DFT results

| crystal | symmetry | case | theory | remark | result |
|---|---|---|---|---|---|
| beta-CuCNS | P63mc | B incorporated on the Cu sublattice, on 1 of 8 sublattice sites | DFT (PBEsol) | doubtful | substitutional energy 3.47 eV |
| Zn13Al2 | R-3m | neutral Al antisite on the Zn site (Al_Zn) (9-fold site), 30-atom simulation cell, Zn-rich chemical potentials | DFT (PBEsol) | doubtful: the cells may differ in a second way, such as a distortion that only some of them made, so their differences needn't come from the stated change | E_form -1.00 eV |
| Sc3ZnGa2 | P4/mmm | substitutional Hg impurity at the Ga site (Hg_Ga), 1 out of 8 | r2SCAN meta-GGA | - | lattice constant a 3.329 Å; c 10.19 Å; mean distance between the dopant and its 8 nearest neighbours 2.960 Å; relative change in volume per atom 1.466 % |
| GaAl5As2Sb4 | P3m1 | neutral As vacancy (V_As) (site 2 of 2), 48-site supercell | HLE16 | - | maximum site-projected spin moment 0.136 Bohr magnetons |
| SnGe6 | R-3m | neutral Ge antisite on the Sn site (Ge_Sn), 42-site supercell | HSE06 hybrid DFT | - | near-Fermi-level density of states (DOS, window half-width ≈ 0.4 eV) 0.022 states/eV per atom |
| rock-salt BaO | Fm-3m | Ge substituting for O, 1 in 27 | BEEF-vdW | - | total magnetic moment per cell 1.999 Bohr magnetons; maximum site-projected spin moment 0.615 Bohr magnetons |
| Ga2SiSe | I-42d | - | r²SCAN+D3(BJ) | - | heat of formation -0.29 eV atom⁻¹ |
| MoRu2 | C2/m | (110) surface, 5.2 Å film | r2SCAN meta-GGA | - | near-Fermi-level density of states (DOS, window half-width ≈ 0.2 eV) 1.108 states/eV per atom |
| Zr2N2O | I4/mmm | (101) surface, 11.3 Å film | DFT-LDA | - | VBM depth below vacuum 5.24 eV |
| BaSr2AlO | P4/mmm | - | DFT-LDA | doubtful: the cell and its end members may not have kept one structure | alloy formation enthalpy from the Pm-3m parent compounds Ba3AlO and Sr3AlO 5.373 meV/atom |
| CaLaCuSe2Te | Cmcm | neutral Ca vacancy, 36-atom cell, from the pure elements | DFT (PBEsol) | - | E_form 4.71 eV |
| BaSrPtGe | R3m | - | optB88-vdW | - | near-Fermi-level density of states (DOS, window half-width ≈ 0.4 eV) 0.796 states/eV per atom |